According to r2SCAN with spin-orbit coupling, Al31Bi2Sb15As16 (P1) has a r2SCAN spin splitting at the conduction band minimum of 25 meV, a CBM k-linear spin-splitting strength (r2SCAN+SOC) of 0.55 eV Å, a r2SCAN Rashba fraction of the CBM spin texture of 8 %, a single-axis share of the spin texture at the conduction band minimum in r²SCAN of 65 %, an overall single-axis fraction of the CBM spin texture (r2SCAN) of 65 % and a ΔE$_{valley}$ (VBM, r2SCAN) of 0.000 meV.